DFT results

transition-state theory on rev-vdW-DF2//r²SCAN+rVV10 predicts that the reaction O-H* + RuO4 → O-RuO3(OH)* at a full inhibitor layer of CF3COOH (bound by CF3COOH + OH* → C2O2F3* + H2O; 3.4 per nm²), less one molecule per cell, on amorphous SiO₂ film surface with an areal OH density of 4.1/nm² (lateral cell area 1.45 nm², under 10 Pa of gas) (remark: not checked against measurements; one patch of a glass that a learned potential made; the slab has a lower form; with estimated vibrations) has an Arrhenius activation energy of the surface reaction starting from the adsorbed state at 250 °C of 1.14 eV, a lg(k/s⁻¹) for the reaction starting from the adsorbed state, 250 °C of 0.2, a base-10 logarithm of the reverse rate coefficient in s⁻¹ at 250 °C of 12.1 and a log10 of the site-normalized forward reaction rate in s⁻¹ at 250 °C, treating the reaction as irreversible of -8.4.
transition-state theory on optB88-vdW//r²SCAN+rVV10 predicts that the reaction HfCp(NMe2)3 → C11H22HfN3* + H* (by C-H scission; HfCp(NMe2)3 = (cyclopentadienyl)tris(dimethylamido)hafnium) at a full inhibitor layer of 1,2,4-triazole (bound by triazole → C2H3N3*; 2.7 per nm²), less one molecule per cell, on bare W(110) surface (lateral cell area 1.48 nm², under 10 Pa of gas) (remark: not checked against measurements; with estimated vibrations) has an Arrhenius activation energy of the surface reaction starting from the adsorbed state at 250 °C of 0.49 eV, a lg(k/s⁻¹) for the reaction starting from the adsorbed state, 250 °C of 8.4, a base-10 logarithm of the reverse rate coefficient in s⁻¹ at 250 °C of 0.8 and a lg of the reactive collision probability at the surface at 250 °C of 0.0.
transition-state theory on optB88-vdW//r²SCAN+rVV10 gives the reaction Ru(CO)3(tmm·H)* + H2 → RuH(CO)3(tmm·H)* + H* (with that H on an atom that held the fragment, and then RuC7H8O3 leaves to the gas) on amorphous TiO2 with 4.1 OH per nm², carrying the product of O-H* + Ru(tmm)(CO)3 → O-Ru(CO)3(tmm·H)* (1.46 nm² cell, gas at 10 Pa) (remark: not checked against measurements; a lower path may exist; one patch of a glass that a learned potential made) an Arrhenius activation energy of the surface reaction starting from the adsorbed state at 250 °C of 1.17 eV, a lg(k/s⁻¹) for the reaction starting from the adsorbed state, 250 °C of 0.8, a base-10 logarithm of the reverse rate coefficient in s⁻¹ at 250 °C of 1.0 and a lg of the reactive collision probability at the surface at 250 °C of -13.0.
transition-state theory on HSE06-D3(BJ)//r²SCAN+rVV10 predicts that the reaction O-H* + HfCl4 → O-HfCl3* + HCl at a full inhibitor layer of acetic acid (bound by AcOH + OH* → C2H3O2* + H2O; 3.4 per nm²), less one molecule per cell, on amorphous WO3 with 4.1 OH per nm² (a model of tungsten's native oxide) (1.46 nm² cell, gas at 10 Pa) (remark: not checked against measurements; a structure isn't fully relaxed; one patch of a glass that a learned potential made; with estimated vibrations) has an Arrhenius activation energy of the surface reaction starting from the adsorbed state at 250 °C of 1.02 eV and a lg(k/s⁻¹) for the reaction starting from the adsorbed state, 250 °C of 3.3.
transition-state theory on r²SCAN+rVV10 gives the reaction Hf(NMe2)4 → C8H23HfN4* + H* (by C-H scission; Hf(NMe2)4 = tetrakis(dimethylamido)hafnium) at a full inhibitor layer of diethyl sulfide (bound by Et2S → C2H5S* + C2H5*; 2.5 per nm²) on bare Ru(0001) surface (lateral cell area 1.57 nm², under 10 Pa of gas) (remark: not checked against measurements; the inhibitors move aside, over an unknown barrier; with estimated vibrations) an Arrhenius activation energy of the surface reaction starting from the adsorbed state at 250 °C of 0.90 eV, a log10 A (s⁻¹), reaction from the adsorbed state, 250 °C of 8.6, a lg(k/s⁻¹) for the reaction starting from the adsorbed state, 250 °C of -0.1, a base-10 logarithm of the reverse rate coefficient in s⁻¹ at 250 °C of 6.6 and a lg of the reactive collision probability at the surface at 250 °C of -11.7.
transition-state theory on HSE06-D3(BJ)//r²SCAN+rVV10 predicts that the reaction O-H* + Hf(NMe2)4 → O-Hf(NMe2)3* + HNMe2 (Hf(NMe2)4 = tetrakis(dimethylamido)hafnium) at a full inhibitor layer of acetylacetone (enol) (bound by Hacac + OH* → C5H7O2* + H2O; 3.3 per nm²), less one molecule per cell, on amorphous HfO₂ film surface with an areal OH density of 6.7/nm² (lateral cell area 1.19 nm², under 10 Pa of gas) (remark: not checked against measurements; a surface atom is drawn up, over an unknown barrier; an unconfirmed saddle; one patch of a glass that a learned potential made; with estimated vibrations) has an Arrhenius activation energy of the surface reaction starting from the adsorbed state at 250 °C of 1.44 eV, a lg(k/s⁻¹) for the reaction starting from the adsorbed state, 250 °C of -5.0, a base-10 logarithm of the reverse rate coefficient in s⁻¹ at 250 °C of 5.6 and a lg of the reactive collision probability at the surface at 250 °C of -17.3.
transition-state theory on HSE06-D3(BJ)//r²SCAN+rVV10 predicts that the reaction Ru(PhEt)(Et-chd) → Ru(PhEt)* + Et-chd (Ru(PhEt)(Et-chd) = (1-ethyl-1,4-cyclohexadiene)(ethylbenzene)ruthenium) at a full inhibitor layer of butanal (bound by butanal → C4H8O*; 0.9 per nm²) on amorphous Si₃N₄ with surface densities of 4.3 NH₂ and 4.3 NH per nm² (lateral cell area 1.16 nm², under 10 Pa of gas) (remark: not checked against measurements; from a constrained structure, not a true saddle; its edge-sharing tetrahedra may be unusually reactive; one patch of a glass that a learned potential made; the slab has a lower form; with estimated vibrations) has an Arrhenius activation energy of the surface reaction starting from the adsorbed state at 250 °C of 1.84 eV, a lg(k/s⁻¹) for the reaction starting from the adsorbed state, 250 °C of -1.8 and a lg of the reactive collision probability at the surface at 250 °C of -15.5.
transition-state theory on r²SCAN+rVV10 predicts that the reaction [C5H7O2]* + Ru(tmm)(CO)3 → [C5H7O2]Ru(tmm)(CO)2* + CO (Ru(tmm)(CO)3 = tricarbonyl(trimethylenemethane)ruthenium) at a full inhibitor layer of acetylacetone (enol) (bound by Hacac + OH* → C5H7O2* + H2O; 3.6 per nm²) on amorphous Al₂O₃ film surface with an areal OH density of 7.2/nm² (lateral cell area 1.11 nm², under 10 Pa of gas) (remark: not checked against measurements; an unconfirmed saddle; one patch of a glass that a learned potential made; the slab has a lower form; with estimated vibrations) has an Arrhenius activation energy of the surface reaction starting from the adsorbed state at 250 °C of 1.78 eV, a log10 A (s⁻¹), reaction from the adsorbed state, 250 °C of 12.0, a lg(k/s⁻¹) for the reaction starting from the adsorbed state, 250 °C of -5.2, a base-10 logarithm of the reverse rate coefficient in s⁻¹ at 250 °C of 9.5 and a lg of the reactive collision probability at the surface at 250 °C of -18.3.
transition-state theory on rev-vdW-DF2//r²SCAN+rVV10 predicts that the reaction [C2H3O2]* + RuCp2 → C5H5* + [C2H3O2]Ru(C5H5)* (RuCp2 = bis(cyclopentadienyl)ruthenium) at a full inhibitor layer of acetic acid (bound by AcOH → C2H3O2* + ½ H2; 5.6 per nm²) on bare TiN(100) (1.78 nm² cell, gas at 10 Pa) (remark: not checked against measurements; from a constrained structure, not a true saddle; with estimated vibrations) has an Arrhenius activation energy of the surface reaction starting from the adsorbed state at 250 °C of 4.04 eV, a lg(k/s⁻¹) for the reaction starting from the adsorbed state, 250 °C of -26.2 and a lg of the reactive collision probability at the surface at 250 °C of -39.7.
transition-state theory on rev-vdW-DF2//r²SCAN+rVV10 gives the reaction Hf(NEtMe)4 → C12H31HfN4* + H* (by C-H scission; Hf(NEtMe)4 = tetrakis(ethylmethylamido)hafnium) at a full inhibitor layer of butanethiol (bound by BuSH → C4H9S* + ½ H2; 6.1 per nm²) on bare Cu(111) surface (lateral cell area 1.48 nm², under 10 Pa of gas) (remark: not checked against measurements; a surface atom is drawn up, over an unknown barrier; from a constrained structure, not a true saddle; with estimated vibrations) an Arrhenius activation energy of the surface reaction starting from the adsorbed state at 250 °C of 3.24 eV, a lg(k/s⁻¹) for the reaction starting from the adsorbed state, 250 °C of -18.8 and a lg of the reactive collision probability at the surface at 250 °C of -35.3.
transition-state theory on optB88-vdW//r²SCAN+rVV10 predicts that the reaction Ru(tmm)(CO)3 → C7H5O3Ru* + H* (by C-H scission; Ru(tmm)(CO)3 = tricarbonyl(trimethylenemethane)ruthenium) at a full inhibitor layer of butanal (bound by butanal → C4H7O* + ½ H2; 5.9 per nm²), less one molecule per cell, on bare Mo(110) surface (lateral cell area 1.54 nm², under 10 Pa of gas) (remark: not checked against measurements; an unconfirmed saddle; the inhibitors move aside, over an unknown barrier; with estimated vibrations) has an Arrhenius activation energy of the surface reaction starting from the adsorbed state at 250 °C of 1.81 eV, a lg(k/s⁻¹) for the reaction starting from the adsorbed state, 250 °C of -6.8, a base-10 logarithm of the reverse rate coefficient in s⁻¹ at 250 °C of -5.7 and a lg of the reactive collision probability at the surface at 250 °C of -20.8.